An O atom (bonded to 1 Ga and 2 Zn; 2.87 Å from the defect) at interstitial H (charge +1; as a hydroxyl; nearest metals Zn at 2.2 Å, Zn at 2.5 Å, Zn at 2.5 Å, In at 2.7 Å and Zn at 3.1 Å) in amorphous indium gallium zinc oxide with an atomic ratio of In:Ga:Zn = 1:1:2 was studied in DFT-r2SCAN (remark: such values missed their lab check; a learned potential made the glass), where its quadrupole coupling C_Q of ¹⁷O equals 6.33 MHz and its field-gradient asymmetry η equals 0.17.